Task: estimate the r²SCAN+rVV10 result for a shorted capacitor of tetragonal (P4mm) PbTiO3 (001) between SrO-ended SrRuO3(001) electrodes (17 cation planes thick, ending in TiO2, cubic perovskite SrRuO3 strained to fit the film, abrupt single-domain model, with Nb in place of all the outermost cations at its top interface, polarized away from the top interface) (remark: not checked against measurements; sensitive to the k-mesh; carriers spilled into the film in r2SCAN+rVV10, so barriers and fields reflect a pinned band edge, not the interface).
Answer: electric field across the film thickness (negative when opposing the polarisation) -1.6 MV/cm

Task: estimate the HSE06 on r²SCAN geometries result for a Zn atom (bonded to 4 O; 2.67 Å from the defect) at an O vacancy with one H 3.2 Å away (charge -1; as H on metal; the missing O was bonded to 4 Zn; the metals nearest to the vacant site are Zn at 1.5 Å, Zn at 1.6 Å, Zn at 2.0 Å, Zn at 2.7 Å and Zn at 3.2 Å) in amorphous In-Zn-O with In:Zn = 1:3 (remark: such values missed their lab check; a learned potential made the glass; it may ionize in a larger cell; metals trap two of the electrons, and in HSE06 such forms are almost never as stable as charge +1).
Answer: nuclear quadrupole coupling constant C_Q of ⁶⁷Zn 30.7 MHz

Q: What does r2SCAN give for an O atom (of a hydroxyl; neighbours Zn at 1.98 Å (which has 4 O), Ga at 2.04 Å (5 O); H at 0.970 Å; 0.97 Å from the defect) at interstitial H (charge -1; as a hydroxyl; nearest metals Zn at 2.4 Å, Zn at 2.4 Å, Zn at 2.5 Å, Ga at 2.6 Å and Zn at 2.8 Å) in amorphous Ga-Zn-O with Ga:Zn = 1:5 (remark: not checked against measurements; a learned potential made the glass; metals trap two of the electrons, and in HSE06 such forms are almost never as stable as charge +1; without the cell's charged background, about 0.2 eV higher per unit of positive charge; with the core hole its sign may differ)?
A: The initial-state O 1s core-level binding energy shift relative to the O average in the defect-free film is 0.30 eV and the defect-induced initial-state shift in the O 1s binding energy of the same atom is 0.32 eV.

Task: estimate the RPBE result for Fe_5/RuAl(110) (clean surface) (unreacted with the surface) (remark: the same calculation in r2SCAN+rVV10 missed its lab check; its magnetic state differs between methods).
Answer: energy of the heaped or upright form relative to the flat-lying form 0.72 eV

Q: What does PBEsol on r²SCAN geometries give for Sb diffusion by exchange with a vacancy in Al₃Ti [I4/mmm, No. 139] (on Al's site, paired with a vacancy of Al, rich limits set by the pure elements or spontaneous vacancies, ignoring other compounds) (remark: the same calculation in r2SCAN missed its lab check; an upper bound; diffusion in real samples may be far faster)?
A: The activation energy of diffusion with equilibrium vacancies, Ti-rich is 2.52 eV and the activation energy of diffusion with equilibrium vacancies, Al-rich is 3.06 eV.

Q: What does r²SCAN on HSE06 geometries give for the Ag_Si defect in 4H-CSi (4H polytype, charge 0, spin 3/2, on the hexagonal site of Si, about C3v symmetry, nucleus: Ag with 4 C at 2.14 to 2.15 Å, part of the defect and with the most spin) (remark: transition-metal guests' couplings missed their lab check; the orbital term is left out, and may be large)?
A: The b(¹⁰⁷Ag) (A∥ = a + 2b) is 0.00 MHz.

Task: estimate the PBEsol + spin-orbit coupling + Landauer transport result for the hcp Ru(0001)/CsCl-type OsAl(110) interface (listed from the bottom up, matched at 10:5 surface cells, strained by up to 2.4%, close-packed rows parallel) (remark: the same calculation in r2SCAN missed its lab check on sharp joins of pure metals; an idealized interface).
Answer: resistance-area product 1.06 fΩ m², average electron reflection coefficient, incident from the bottom Ru 65.6 %, average electron reflection probability on incidence from the upper OsAl 54.2 % and area-normalized Landauer conductance 0.5679 ×10¹⁵ S/m²

Task: estimate the optB88-vdW//rev-vdW-DF2 result for the reaction SiH3CH3* → SiH2CH3* + H* on Si-terminated IrSi(011) (axes b < a < c) precovered with 2.5 CH2CHCH2 per nm² (1.57 nm² cell) (remark: the same calculation in rev-vdW-DF2 missed its lab check on clean surfaces' barriers; the clean surface's value is doubtful).
Answer: transition-state energy relative to that on the clean surface, both referenced to the gas phase 0.30 eV

Task: estimate the DD-RSH-CAM result for the Re_Al defect in rhombohedral AlLaO₃ [R3̄c, No. 167].
Answer: upper limit of the stable charge-state range 4 e and minimum stable charge q_min -2 e

Task: estimate the r2SCAN result for W diffusion along the Σ11 (113)[1-10] symmetric tilt grain boundary in bcc Mo (remark: this method missed its lab check).
Answer: solute segregation energy from the preferred site in bulk molybdenum (negative for binding) 0.01 eV

Task: estimate the HISS result for the Ga_Zr defect in monoclinic O₂Zr (net spin 2 μB at charge +1 and 1 μB at charge 0, in a metastable form at charge +1) (remark: the same atoms are lower as another defect; such values missed their lab check).
Answer: E_em for electron capture at q = +1 (vertical, if radiative) 3.78 eV

Task: estimate the r²SCAN+rVV10 result for the reaction Mg-O + H2 → Mg-H + H-O of one molecule with one Mg-O bond in amorphous MgSiO3 (at one 2.02 Å bond picked for a low product, with the attacked Mg bonded to 5 O, and the leaving O to 1 Si and 2 Mg at angles of 91° and 137° to the bond) (remark: barely checked against measurements; a learned potential made the glass; other bonds change too; probably about 0.2 eV too low, to judge by coupled cluster on molecules; the search is unsure in glasses with a metal).
Answer: E_TS − E(lowest state of the molecule beside the bond) 2.19 eV

Task: estimate the harmonic transition-state theory on RPBE//rev-vdW-DF2 result for the reaction Ru(acac)3* → Ru(CH3C(O)CHC(CH2)O)(acac)2* + H* on Ru(10-15) precovered with 5.9 O per nm² (1.69 nm² cell, acac: acetylacetonate) (remark: the layer rearranges into a higher form than its reference, and a lower one may exist; the search may have missed a lower arrangement of the layer; may be too fast, as any rise to the separated fragments isn't counted; the reactant is unbound in this method, so this means little).
Answer: log₁₀ of the forward rate constant k_f (s⁻¹) at 200 °C 5.8, log₁₀ of the forward rate constant k_f (s⁻¹) at 300 °C 6.8 and log₁₀ of the forward rate constant k_f (s⁻¹) at 400 °C 7.6

Q: What does r²SCAN+rVV10 give for a surface Ti atom (bonded to 5 N, and to C of the adsorbate; 0.1 Å below the adsorbate-free surface's top heavy atom; one of 4 alike) beside reacted CF (split into C (on N and Ti) and F (on Ti)) on bare (100) face of TiN (coverage 0.86 per nm²) (remark: other products may be lower)?
A: The min. Ti-N bond distance is 2.06 angstrom, the longest Ti–N bond length is 2.17 angstrom and the d(Ti–C_ads) is 2.44 angstrom.

Task: estimate the rev-vdW-DF2 result for the reaction CH3C(CH3)NCCH3* → CH3C(CH3)N* + CH3C* on Al-terminated NiAl(100) (remark: not checked against measurements).
Answer: energy change of the surface reaction, each species adsorbed on its own -0.93 eV

Q: What does RPBE//r²SCAN+rVV10 give for the reaction H(surface) + 1/2 I2(g) → I(surface) + 1/2 H2(g) on Si(110), H-capped at every top Si atom, with I in place of 0.8 H per nm² (1.25 nm² cell) (remark: r2SCAN+rVV10 missed its lab check on metals)?
A: The average reaction energy from zero to this coverage is -0.55 eV.